DFT results

- a-InGaZnO$_{4}$ model prepared by cooling at 3 K/ps, O atom (bonded to 1 In, 1 Ga and 2 Zn; 3.32 Å from the defect) at interstitial H (charge -1; as a hydroxyl; nearest metals Zn at 2.3 Å, Zn at 2.6 Å, Zn at 2.6 Å, In at 2.7 Å and Zn at 2.9 Å): DFT-r2SCAN (remark: not checked against measurements; a learned potential made the glass; metals trap two of the electrons, and in HSE06 such forms are almost never as stable as charge +1; includes a lasting rearrangement of the glass; without the cell's charged background, about 0.2 eV higher per unit of positive charge; with the core hole its sign may differ) initial-state O 1s binding-energy shift (relative to its element's mean in the defect-free film) -0.04 eV, initial-state O 1s binding-energy shift (relative to the same atom without the defect) -0.04 eV